First-principles data

At the r2SCAN on r2SCAN+rVV10 geometries level, an O atom (in C2H6InO3; bonded to H and O; accepting 2 H bonds from O, donating an H bond to O) of the adsorbed product of the step O-InMe2* + O3 → O-InMe(CH2-OOOH)* (earlier: InMe3 binds at O-H and loses Me as CH4) on SiO2(101) (α-cristobalite, single SiOH: 4.9 nm⁻²) (coverage 0.61 per nm²) (remark: the product may have lower forms) shows a net Bader charge of the oxygen atom in the ground state of -0.69 e, an O Bader charge (core-hole state, incl. hole charge) of -0.43 e and a gain in QTAIM electron population of the adsorbate due to the core hole (exaggerates the charge transfer) of 0.14.